Calculated properties

crystal, system, functional, remark, log10 of the desorption rate constant in s⁻¹ (200 °C), log10 of the desorption rate constant in s⁻¹ (300 °C), log10 of the desorption rate constant in s⁻¹ (400 °C)
N2(ads) on the mixed Mo–Si termination of tetragonal MoSi2(110), -, detailed balance with unit sticking on r²SCAN+rVV10//rev-vdW-DF2, the same calculation in rev-vdW-DF2 missed its lab check on binding energies, 5.1, 6.9, 8.1
AlH2(hfac)* on Rh(111), hfac: hexafluoroacetylacetonate, detailed balance with unit sticking on r²SCAN+rVV10//rev-vdW-DF2, "the same calculation in rev-vdW-DF2 missed its lab check on binding energies; some starts fell apart, so it may be short-lived; the slab's lower magnetic state isn't used", -22.2, -15.0, -9.9
Ru(C2H5)Cp(CO)2 adsorbed on Ru(10-15), -, detailed balance with unit sticking on rev-vdW-DF2, this method missed its lab check on binding energies, -18.2, -11.6, -7.0
Zn(C2H5)F adsorbed on Mo(110), -, detailed balance with unit sticking on r²SCAN+rVV10//rev-vdW-DF2, "the same calculation in rev-vdW-DF2 missed its lab check on binding energies; some starts fell apart, so it may be short-lived", -6.1, -2.0, 0.8
Al(N(CH3)2)2(acac) adsorbed on Al-terminated θ-CuAl2(001), acac: acetylacetonate, detailed balance with unit sticking on r²SCAN+rVV10//rev-vdW-DF2, the same calculation in rev-vdW-DF2 missed its lab check on binding energies, -10.6, -5.1, -1.2
PF3 adsorbed on Si-terminated Mo3Si(110), -, detailed balance with unit sticking on r²SCAN+rVV10//rev-vdW-DF2, the same calculation in rev-vdW-DF2 missed its lab check on binding energies, -0.4, 2.5, 4.5
N(CH3)3(ads) on Ir(111), -, detailed balance with unit sticking on r²SCAN+rVV10//rev-vdW-DF2, the same calculation in rev-vdW-DF2 missed its lab check on binding energies, 0.1, 3.0, 5.1
NiCp2 adsorbed on Ni/Si-terminated NiSi(111), -, detailed balance with unit sticking on rev-vdW-DF2, this method missed its lab check on binding energies, -0.8, 2.6, 5.0